DFT results

Compound, Space group, Case, Functional, Theoretical electronic band gap [eV]
Cl, Cmce, -, GW (G0W0 from HSE06), 7.04
Nb-Ru-Co-Pt compound NbRuCoPt, Pmmm, "+3% biaxial strain parallel to (001), zero out-of-plane strain", HSE06 hybrid DFT, 0.00
W-Cr-Mn compound W2CrMn, Fm-3m, with the lattice vectors of Nb2CrMn, HSE06 hybrid DFT, 0.00
bismuth telluride (Bi8Te3), R-3m, -0.5% isotropic strain within the (0001) plane, GGA-PBEsol, 0.00